Computed values

rev-vdW-DF2 predicts that CH3NH2 on Si-terminated tetragonal MoSi2(112) has a change in zero-point energy upon adsorption of 0.09 eV, a q_ads (Bader) of 0.01 e, a work function shift on adsorption at 1 adsorbate per 1.24 nm² of -1.07 eV and a highest harmonic vibrational frequency of the adsorbate of 3370 cm^-1.